{"compound": "tetragonal lanthanum disilicide", "space_group": "I41/amd", "system": "off-stoichiometric, +0.2 at.% La", "method": "RPBE + dilute-defect thermodynamics", "remark": "the same calculation in r2SCAN missed its lab check on diffusion in compounds", "in-plane (⟂ c) effective diffusion activation energy at 300 °C, Si vacancy mechanism, including formation and migration terms [eV]": 0.42, "Q_eff ⊥ c (300 °C, La antisite-vacancy pair, formation + migration) [eV]": 3.77}
{"compound": "orthorhombic zirconium disilicide", "space_group": "Cmcm", "system": "off-stoichiometric, +0.2 at.% Zr", "method": "RPBE + dilute-defect thermodynamics", "remark": "the same calculation in r2SCAN missed its lab check on diffusion in compounds", "Q_eff (E_f + E_m) for diffusion via Si vacancies, ∥ a, 300 °C [eV]": 1.18, "E_a,eff(Si_i, ∥a, 300 °C), formation plus migration [eV]": 4.63}